DFT results

H2 on Al/Ni-terminated NiAl(110) with 4.3 preadsorbed N(CH3)2 per nm², simulation cell of 0.94 nm² in the surface plane / rev-vdW-DF2 / H–H bond length in the adsorbate: 0.75 Å